Simulation summary

formula & space group & case & functional & energy above the competing-phase mixture (RPBE) [meV per atom] \\
\hline
KLi(ClO4)2 & P-3 & compare: mixture & RPBE against the same mixture & 189 \\
ScRh3B & No. 221 & compare: mixture & RPBE against the same mixture & -44 \\
VO (vanadium monoxide) & No. 59 & compare: mixture & RPBE against the same mixture & 196 \\
SrCaF4 & P4/mmm & compare: mixture & RPBE against the same mixture & 14 \\
Sr5Sm2O8 & No. 164 & compare: mixture & RPBE against the same mixture & 66 \\
Ba2YTaO6 (barium yttrium tantalate) & No. 225 & compare: mixture & RPBE against the same mixture & -26 \\
Ni6Be3Si2 & No. 166 & compare: mixture & RPBE against the same mixture & 27 \\
CaAlF5 (calcium pentafluoroaluminate) & No. 62 & compare: mixture & RPBE against the same mixture & -31 \\
Ca2BiF7 & No. 44 & compare: mixture & RPBE against the same mixture & 88 \\
ZrNH & No. 216 & compare: mixture & RPBE against the same mixture & 68 \\
Ti2B2C & No. 166 & compare: mixture & RPBE against the same mixture & 4 \\
Mg3BeSe4 & No. 121 & compare: mixture & RPBE against the same mixture & 37 \\
CrO3 (chromium trioxide) & No. 40 & compare: mixture & RPBE against the same mixture & -299 \\
ScCo2B2 & I4/mmm & compare: mixture & RPBE against the same mixture & -11 \\
Ba3SrCuO5 & Cmcm & compare: mixture & RPBE against the same mixture & 28 \\
MgCoIO6 & No. 149 & compare: mixture & RPBE against the same mixture & 51 \\